According to r2SCAN+rVV10, tetragonal YC2 (I4/mmm) has a net magnetic moment of 0.0 μB per atom.
At the r2SCAN level, NbBO4 (I41/amd) shows a net magnetic moment of 0.0 μB per atom.
According to rev-vdW-DF2, SnPbI4 (C2/m) has a net magnetic moment of 0.0 μB per atom.
At the r2SCAN level, CuBeSi (P4/nmm) shows a net magnetic moment of 0.0 μB per atom.
At the r2SCAN level, ZnLuRbF6 (F-43m) shows a net magnetic moment of 0.0 μB per atom.
According to r2SCAN, GaAgSiSe4 (Pc) has a net magnetic moment of 0.0 μB per atom.
At the r2SCAN+rVV10 level, PbI2 (P-62m) shows a net magnetic moment of 0.0 μB per atom.
At the PBEsol level, Ni3Nb2Ge (P63/mmc) shows a net magnetic moment of 0.0 μB per atom.
According to r2SCAN+rVV10, Hg5CsCl11 (C2/m) has a net magnetic moment of 0.0 μB per atom.
According to r2SCAN, NaAgAs2S4 (C2) has a net magnetic moment of 0.0 μB per atom.
At the HSE06 level, TiPdBa2O6 (Fm-3m) shows a net magnetic moment of 0.0 μB per atom.
At the r2SCAN level, Al5Mo (C2/m) shows a net magnetic moment of 0.0 μB per atom.